RaMgPH (space group P3m1, trigonal), biaxially strained by +1% in the (0001) plane, cell otherwise fixed | r2SCAN | calculated energy gap 2.3 eV
stannite Cu2ZnSiTe4 (space group I-42m, tetragonal), (100)-plane biaxial strain: -2.4% | HISS+SOC | calculated energy gap 1.1 eV [observed: unstrained Cu2ZnSiTe4 (tetragonal, I-42m): band gap 1.47 eV]
TaPtIn (space group F-43m) | HSE06 | calculated energy gap 1.5 eV
Ta2WSiC4 (space group P3m1, trigonal), biaxially strained by +1.6% in the (0001) plane, cell otherwise fixed | HSE06 | calculated energy gap 0.0 eV
GeSi9 (space group I-4, tetragonal) | PBEsol | calculated energy gap 0.5 eV
ZrVCo (space group Imma) | HSE06 (remark: doubtful: it relaxed to a cell whose proportions differ from the given one's by over 8%) | calculated energy gap 0.0 eV
InAl2N3 (space group P-3m1, trigonal), +3% [1-100] uniaxial strain, lateral dimensions fixed | AM05 | calculated energy gap 2.2 eV
Zr2TaIr (space group P42/mmc), on the lattice of Ti2TaIr | HSE06 | calculated energy gap 0.0 eV
ZrS3 (space group P21/m, monoclinic), -1.5% [010] uniaxial strain | GLLB-SC | calculated energy gap 1.9 eV [observed: unstrained ZrS3 (monoclinic, P21/m): optical gap 2.17 eV (single crystal, optical transmission)]
Hf4Au4InGa3 (space group P-43m), at 4 GPa | DD-r2SCANH | calculated energy gap 0.9 eV
Hg4ZnSe4Te (space group Imm2, orthorhombic) | PBEsol+U | calculated energy gap 0.0 eV
IBr (space group P21/c, monoclinic), at the lattice parameters of ICl | DD-PBE0 | calculated energy gap 1.8 eV